First-principles data

At the PET-OMat-S (machine-learned potential) level, Fe2Ru2Pt4Ni5 intermetallic (space group Cm) shows a shear modulus (VRH average) of 83.66 GPa, an E_VRH of 215.4 GPa, a ν_H of 0.287, a polycrystalline longitudinal sound velocity of 4.549 km/s, a shear sound speed (polycrystalline) of 2.485 km/s and a θ_D from the mean sound velocity of 350.1 K.
According to PET-OMat-S (machine-learned potential), the chromium molybdenum niobium nitride Cr2MoNb2N5 (space group P1) has a shear modulus (VRH average) of 101.9 GPa, an E_VRH of 266.1 GPa, a ν_H of 0.306, a polycrystalline longitudinal sound velocity of 6.914 km/s, a shear sound speed (polycrystalline) of 3.655 km/s and a θ_D from the mean sound velocity of 566.1 K.
According to DFT-r2SCAN, the rubidium silver carbide RbAgC2 (space group P42/mmc) (on the lattice of CsAgC2) has a shear modulus (VRH average) of 10.49 GPa, an E_VRH of 26.74 GPa, a stiffness matrix element C11 of 128.1 GPa, a stiffness matrix element C12 of 1.31 GPa and a stiffness matrix element C13 of 2.08 GPa.
According to DFT-PBEsol, ScAuPd4 intermetallic (space group F-43m) (on the lattice of ErAuPd4) has a shear modulus (VRH average) of 56.87 GPa, an E_VRH of 149.7 GPa, a stiffness matrix element C11 of 197.4 GPa, a stiffness matrix element C12 of 105.2 GPa, a stiffness matrix element C44 of 65.47 GPa and a ν_H of 0.316.
At the SevenNet-l3i5 (machine-learned potential) level, KCeRu2O6 (space group P4/mmm) shows a shear modulus (VRH average) of 51.86 GPa, an E_VRH of 142.8 GPa, a stiffness matrix element C11 of 290.3 GPa, a stiffness matrix element C12 of 104.1 GPa, a stiffness matrix element C13 of 164.4 GPa and a stiffness matrix element C33 of 320.6 GPa.
At the PET-MAD-S 1.6 (machine-learned potential) level, PdHgIn4 (space group Imma) shows a shear modulus (VRH average) of 18.18 GPa, an E_VRH of 49.52 GPa, a max. Γ phonon freq. (computed cell) of 168.2 cm⁻¹, a total energy with respect to the P4/mmm-ordered phase of 2.808 meV atom⁻¹, a ν_H of 0.362 and a polycrystalline longitudinal sound velocity of 3.083 km/s.
At the DFT-PBEsol level, CdAl2O4 (cadmium aluminum oxide) (space group R3m) (remark: doubtful: the cell is unstable against strain in DFT) shows a shear modulus (VRH average) of 61.34 GPa, an E_VRH of 165.3 GPa, a stiffness matrix element C11 of 283.2 GPa, a stiffness matrix element C12 of 130.0 GPa, a stiffness matrix element C13 of 119.1 GPa and a stiffness matrix element C33 of 326.5 GPa.
According to MACE-MPA-0 (machine-learned potential), FeCo2Al3 intermetallic (space group I4/mmm) (I4/mmm order with 67% unlike pairs) has a shear modulus (VRH average) of 122.3 GPa, an E_VRH of 300.6 GPa, a max. Γ phonon freq. (computed cell) of 378.9 cm⁻¹, a total energy with respect to the P4/mmm-ordered phase of -3.309 meV atom⁻¹, a ν_H of 0.229 and a polycrystalline longitudinal sound velocity of 7.559 km/s.
At the PET-OMat-S (machine-learned potential) level, the magnesium tin sulfide MgSnS2 (space group Pmmm) shows a shear modulus (VRH average) of 30.45 GPa, an E_VRH of 78.40 GPa, a ν_H of 0.287, a polycrystalline longitudinal sound velocity of 5.064 km/s, a shear sound speed (polycrystalline) of 2.766 km/s and a θ_D from the mean sound velocity of 329.7 K.
At the MACE-MPA-0 (machine-learned potential) level, ordered In0.8Ga0.2N (space group R-3m) shows a shear modulus (VRH average) of 87.66 GPa, an E_VRH of 225.7 GPa, a stiffness matrix element C11 of 299.5 GPa, a stiffness matrix element C12 of 133.0 GPa, a stiffness matrix element C13 of 99.55 GPa and a stiffness matrix element C33 of 330.7 GPa.
At the SevenNet-0 (machine-learned potential) level, Ta2Pt9Ni intermetallic (space group P4/mmm) shows a shear modulus (VRH average) of 50.32 GPa, an E_VRH of 141.0 GPa, a stiffness matrix element C11 of 292.5 GPa, a stiffness matrix element C12 of 219.5 GPa, a stiffness matrix element C13 of 210.6 GPa and a stiffness matrix element C33 of 273.4 GPa.
At the PET-OMat-S (machine-learned potential) level, Co4Ag3 (space group I4/mmm) shows a shear modulus (VRH average) of 39.00 GPa, an E_VRH of 105.6 GPa, a stiffness matrix element C11 of 174.5 GPa, a stiffness matrix element C12 of 73.16 GPa, a stiffness matrix element C13 of 112.6 GPa and a stiffness matrix element C33 of 141.1 GPa.
According to PET-OMat-S (machine-learned potential), PdAg2Sn4 (space group C2/m) has a shear modulus (VRH average) of 18.43 GPa, an E_VRH of 50.28 GPa, a ν_H of 0.364, a polycrystalline longitudinal sound velocity of 3.253 km/s, a shear sound speed (polycrystalline) of 1.505 km/s and a θ_D from the mean sound velocity of 176.9 K.
At the PET-OMat-S (machine-learned potential) level, Ni3PdPt4Pb4 intermetallic (space group I4mm) shows a shear modulus (VRH average) of 23.67 GPa, an E_VRH of 66.17 GPa, a stiffness matrix element C11 of 166.1 GPa, a stiffness matrix element C12 of 65.25 GPa, a stiffness matrix element C13 of 88.33 GPa and a stiffness matrix element C33 of 155.1 GPa.
At the PET-OMat-S (machine-learned potential) level, the niobium molybdenum carbide NbMoC2 (space group P-6) shows a shear modulus (VRH average) of 171.6 GPa, an E_VRH of 434.3 GPa, a max. Γ phonon freq. (computed cell) of 720.8 cm⁻¹, a total energy with respect to the P-62m-ordered phase of -1.769 meV atom⁻¹, a ν_H of 0.266 and a polycrystalline longitudinal sound velocity of 8.202 km/s.
At the PET-OMat-S (machine-learned potential) level, CaTaNbIr3 intermetallic (space group I4/mmm) shows a shear modulus (VRH average) of 55.12 GPa, an E_VRH of 146.2 GPa, a stiffness matrix element C11 of 201.7 GPa, a stiffness matrix element C12 of 89.65 GPa, a stiffness matrix element C13 of 107.8 GPa and a stiffness matrix element C33 of 260.6 GPa.
At the PET-MAD-S 1.6+D3(BJ) (machine-learned potential) level, the barium tin phosphide BaSn7P10 (space group P1) shows a shear modulus (VRH average) of 17.09 GPa, an E_VRH of 44.44 GPa, a ν_H of 0.300, a polycrystalline longitudinal sound velocity of 3.622 km/s, a shear sound speed (polycrystalline) of 1.936 km/s and a θ_D from the mean sound velocity of 217.7 K.
At the PET-MAD-S 1.6 (machine-learned potential) level, B2Al3NP4 (space group R3m) shows a shear modulus (VRH average) of 82.15 GPa, an E_VRH of 200.0 GPa, a stiffness matrix element C11 of 215.5 GPa, a stiffness matrix element C12 of 48.15 GPa, a stiffness matrix element C13 of 59.55 GPa and a stiffness matrix element C33 of 314.4 GPa.
According to DFT-r2SCAN, the gold bismuth oxide AuBi3O6 (space group P2/m) has a shear modulus (VRH average) of 30.83 GPa, an E_VRH of 83.06 GPa, a ν_H of 0.347, a polycrystalline longitudinal sound velocity of 3.652 km/s and a shear sound speed (polycrystalline) of 1.768 km/s.
According to EAM (force field), Al5PtNi2 intermetallic (space group I4/mmm) has a shear modulus (VRH average) of 42.10 GPa, an E_VRH of 112.2 GPa, a stiffness matrix element C11 of 155.6 GPa, a stiffness matrix element C12 of 95.05 GPa, a stiffness matrix element C13 of 92.55 GPa and a stiffness matrix element C33 of 135.2 GPa.
At the EAM (force field) level, Co5NiCu intermetallic (space group I4mm) shows a shear modulus (VRH average) of 64.92 GPa, an E_VRH of 172.5 GPa, a stiffness matrix element C11 of 284.2 GPa, a stiffness matrix element C12 of 76.54 GPa, a stiffness matrix element C13 of 144.9 GPa and a stiffness matrix element C33 of 209.9 GPa.
At the HISS level, ordered MnAl0.5Ga0.5 (space group P4/mmm) (remark: doubtful) shows a shear modulus (VRH average) of 42.59 GPa, an E_VRH of 106.9 GPa, a stiffness matrix element C11 of 141.1 GPa, a stiffness matrix element C12 of 44.36 GPa, a stiffness matrix element C13 of 39.21 GPa and a stiffness matrix element C33 of 127.4 GPa.
At the PET-OMat-S (machine-learned potential) level, Sc4Ag2CuAl (space group R-3m) shows a shear modulus (VRH average) of 33.11 GPa, an E_VRH of 87.28 GPa, a stiffness matrix element C11 of 133.9 GPa, a stiffness matrix element C12 of 61.90 GPa, a stiffness matrix element C13 of 44.24 GPa and a stiffness matrix element C33 of 149.9 GPa.
At the PET-OMat-S (machine-learned potential) level, Cs2Lu2Bi2S (space group I4/mmm) shows a shear modulus (VRH average) of 14.87 GPa, an E_VRH of 36.96 GPa, a stiffness matrix element C11 of 80.64 GPa, a stiffness matrix element C12 of 18.41 GPa, a stiffness matrix element C13 of 4.54 GPa and a stiffness matrix element C33 of 29.58 GPa.
According to PET-OMat-S (machine-learned potential), the gallium aluminum telluride Ga2AlTe4 (space group P1) has a shear modulus (VRH average) of 11.06 GPa, an E_VRH of 28.59 GPa, a max. Γ phonon freq. (computed cell) of 306.6 cm⁻¹, a total energy with respect to the I-42m-ordered phase of 6.791 meV atom⁻¹, a ν_H of 0.292 and a polycrystalline longitudinal sound velocity of 2.812 km/s.
At the EAM (force field) level, ZrPtAu7 intermetallic (space group Imm2) shows a shear modulus (VRH average) of 20.01 GPa, an E_VRH of 57.42 GPa, a ν_H of 0.435, a polycrystalline longitudinal sound velocity of 3.162 km/s, a shear sound speed (polycrystalline) of 1.075 km/s and a θ_D from the mean sound velocity of 139.6 K.
At the MACE-MPA-0 (machine-learned potential) level, TiO (titanium(II) oxide) (space group P-62m) shows a shear modulus (VRH average) of 64.45 GPa, an E_VRH of 172.8 GPa, a stiffness matrix element C11 of 252.7 GPa, a stiffness matrix element C12 of 147.0 GPa, a stiffness matrix element C13 of 133.4 GPa and a stiffness matrix element C33 of 291.2 GPa.
At the MACE-MPA-0 (machine-learned potential) level, Ba2NiAl intermetallic (space group R3m) shows a shear modulus (VRH average) of 4.67 GPa, an E_VRH of 12.56 GPa, a stiffness matrix element C11 of 24.33 GPa, a stiffness matrix element C12 of 16.01 GPa, a stiffness matrix element C13 of 5.63 GPa and a stiffness matrix element C33 of 21.23 GPa.
At the PET-OMat-S (machine-learned potential) level, the palladium copper phosphide PdCu5P (space group P4/mmm) shows a shear modulus (VRH average) of 36.11 GPa, an E_VRH of 99.30 GPa, a stiffness matrix element C11 of 172.6 GPa, a stiffness matrix element C12 of 104.6 GPa, a stiffness matrix element C13 of 118.6 GPa and a stiffness matrix element C33 of 161.9 GPa.
At the SevenNet-l3i5 (machine-learned potential) level, Hf6CuTeSe (space group P-6) shows a shear modulus (VRH average) of 35.43 GPa, an E_VRH of 95.54 GPa, a stiffness matrix element C11 of 138.8 GPa, a stiffness matrix element C12 of 84.69 GPa, a stiffness matrix element C13 of 88.94 GPa and a stiffness matrix element C33 of 142.4 GPa.
At the PET-OMAD-S (machine-learned potential) level, Ga2Al5P4Bi3 (space group R3m) shows a shear modulus (VRH average) of 24.73 GPa, an E_VRH of 65.12 GPa, a stiffness matrix element C11 of 91.17 GPa, a stiffness matrix element C12 of 43.26 GPa, a stiffness matrix element C13 of 38.05 GPa and a stiffness matrix element C33 of 113.3 GPa.
According to rVV10, C6H9AlF3NO (space group P21/c) has a shear modulus (VRH average) of 4.42 GPa, an E_VRH of 11.77 GPa and a ν_H of 0.332.